Simulation summary

Formula, Case, Theory, Distance from Sr to N (the 3 nearest N) [Å], Stretching force constant between Sr and N (the 3 nearest N) [eV/Å²], Distance from Sr to N (the 4th nearest N) [Å], Stretching force constant between Sr and N (the 4th nearest N) [eV/Å²]
α-gallium mononitride, "strontium dopant on a gallium site, charge -1", DFT (r2SCAN), 2.32, 8.3, 2.35, 7.4